Simulation summary

[HSE] Sr2Sc2CuAgTe6 (space group Amm2): volume = 28.5 Å³/atom
[SCAN] ordered Sr0.25Ca0.75O (space group No. 221), Bi incorporated on the Sr sublattice (BiSr), 1 in 4 (remark: doubtful: the moment doesn't fit the electron count, so bands are partly filled on this k-mesh): computed max. energy gap near EF = 3.091 eV, computed highest occupied to lowest unoccupied eigenvalue gap = 0.000 eV
[PET-MAD-S 1.6 (machine-learned potential)] KNbO3 (space group Fd-3m), Rb substituting for K, 1 in 8: energy of substitution = 0.13 eV
[r²SCAN] SrAuCuSi2 (space group No. 119): a = 4.283 Å, lattice parameter c = 10.12 Å, calculated density = 7.231 g/cc, mean NN distance = 2.624 Å, minimum atomic pair distance r_min = 2.411 Å
[GGA-PBEsol] ZrPd14Sn (space group No. 123), neutral Pd vacancy defect (VPd) (site 4 of 5), 32-atom cell: electronic density of states near the Fermi level (within about 0.4 eV) = 0.987 states/eV per atom
[HSE] NbAu2Ag (space group No. 8), neutral Au interstitial (Au_i), 36-atom cell: electronic density of states near the Fermi level (within about 0.4 eV) = 0.393 states/eV per atom
[r2SCAN+rVV10] Mg3Ga2GeO8 (space group No. 8), neutral Mg on the Ga site (MgGa) (site 2 of 2), 28-atom cell, from the pure elements: defect formation enthalpy ΔHf = 0.38 eV
[optPBE-vdW] ordered Sn0.1Ge0.2Si0.7 (space group No. 44), Ga incorporated on the Si sublattice (GaSi) (site 4 of 7), 1 in 35 (remark: doubtful: it includes the strain energy of another functional's geometry): energy of substitution = 0.21 eV
[r²SCAN] Ta3Ag (space group No. 223): computed band-gap energy = 0.00 eV
[GGA-PBEsol] FeAuSb4 (space group P21/c), (001) surface, 12.9 Å film: surface energy γ = 0.61 J m⁻²
[GGA-PBEsol] Ca5Ir3O12 (space group No. 189): electronic density of states near the Fermi level (within about 0.4 eV) = 0.519 states/eV per atom
[HSE] A15 Mo3Si, Nb incorporated on the Si sublattice (NbSi), 1 in 8: energy of substitution = 2.30 eV
[HISS+SOC] SrPdAuAs2, film with its surfaces parallel to the (100) planes, about 9 Å thick (on the ordered crystal's own axes), with Ag for the outermost Au: electronic density of states near the Fermi level (within about 0.2 eV) = 0.304 states/eV per atom
[GGA-PBEsol] CeAgGe (space group P63mc), (11-20) surface, 9.0 Å film: E_vac − EF = 3.60 eV
[MS2] Nb9SeS8 (space group No. 160), far pair: electronic density of states near the Fermi level (within about 0.4 eV) = 0.605 states/eV per atom
[WC] TiNb4C4 (space group No. 87), O incorporated on the C sublattice (OC), 1 in 16: electronic density of states near the Fermi level (within about 0.4 eV) = 0.446 states/eV per atom
[GGA-PBEsol] Ti6In2N (space group Fm-3m), (111) surface, 19.1 Å film: E_vac − EF = 4.51 eV
[HSE] SrLa2ZrO6 (space group No. 146): computed band-gap energy = 5.74 eV
[r²SCAN] delafossite AgInO2 (space group No. 166), (10-10) facet, 4.7 Å film: mean NN distance = 2.049 Å, slab thickness between the outermost nuclei = 3.973 Å, minimum atomic pair distance r_min = 1.932 Å
[vdW-DF2] SrTaIr (space group No. 129), (100) facet, 11.3 Å film: computed band-gap energy = 0.00 eV
[r2SCAN+SOC] In3BiTe4 (space group No. 139), neutral Bi on the In site (BiIn) (site 2 of 2), 32-atom cell: electronic density of states near the Fermi level (within about 0.4 eV) = 0.417 states/eV per atom
[HSE] ScAgTe2 (space group No. 160), neutral Ag vacancy defect (VAg), 28-atom cell, from the pure elements (remark: doubtful: it includes the strain energy of another functional's geometry): defect formation enthalpy ΔHf = 0.69 eV
[PBE0] Ca2In4O7N (space group P1), far pair: computed highest occupied to lowest unoccupied eigenvalue gap = 2.376 eV, total magnetic moment per cell = 2 Bohr magnetons, maximum site-projected spin moment = 0.703 Bohr magnetons
[GGA-PBEsol] PuCo2 (space group Fd-3m), Fe substituting for Co, 1 in 16 (remark: doubtful): a = 6.928 Å, average bond length at the dopant site (6 nearest neighbors) = 2.455 Å, per-atom volume change ΔV/V0 = 0.266 %
[GGA-PBEsol] Cs2OsO4 (space group No. 121): ΔHf = -1.38 eV/atom
[r²SCAN] Ti4NiAgAl6 (space group No. 44), neutral Ni on the Al site (NiAl) (site 4 of 6), 24-atom cell: mean radial displacement of the defect's first coordination shell (positive outward) = -0.079 Å, maximum host-atom displacement Δr_max = 0.283 Å
[PBEsol+DMFT] Fe5Pt (space group No. 166) (remark: not the ground state): maximum long-time d-shell magnetic moment in the paramagnetic phase = 2.667 Bohr magnetons, largest instantaneous d-shell moment m_inst = 2.873 Bohr magnetons
[GGA-PBEsol] Sc5HfN4 (space group C2/m), (100) surface, 13.4 Å film: E_vac − EF = 2.76 eV
[GGA-PBEsol] FeCoPd2 (space group No. 139): electronic density of states near the Fermi level (within about 0.4 eV) = 0.879 states/eV per atom, spin polarization near EF = -63.18 %, maximum site-projected spin moment = 3.035 Bohr magnetons
[r²SCAN] pirquitasite (Ag2ZnSnS4) (space group No. 82), Ge incorporated on the Sn sublattice (GeSn), 1 in 4: a = 5.796 Å, lattice parameter c = 10.74 Å, average bond length at the dopant site (4 nearest neighbors) = 2.243 Å, per-atom volume change ΔV/V0 = -1.676 %
[r2SCAN+rVV10] CdSnWO6 (space group No. 102), (100) facet, 4.8 Å film: ionization potential = 7.65 eV
[HSE] La5SnTe4 (space group No. 87), Lu incorporated on the La sublattice (LuLa) (next to 1 Sn and 5 Te), 1 in 15: energy of substitution = 1.00 eV